DFT results

According to MS1, Ga$_{4}$Al$_{2}$N$_{3}$AsP$_{2}$ (R3) (remark: doubtful: it includes the strain energy of another functional's geometry) has a ΔH$_{mix}$ relative to Ga$_{4}$Al$_{2}$N$_{3}$P$_{3}$ (R3) and Ga$_{4}$Al$_{2}$N$_{3}$As$_{3}$ (R3) of 2.368 meV/atom.